{"formula": "BiGaO₃", "sg": "R-3, rhombohedral", "xc": "DFT (r2SCAN)", "remark": "doubtful", "c-axis lattice parameter [Å]": 20.39}
{"formula": "Nb₂S₁₀Sn₃", "sg": "C2/m, monoclinic", "case": "freestanding sheet, 1 ML", "xc": "rVV10", "cleaving energy [J/m2]": 0.37}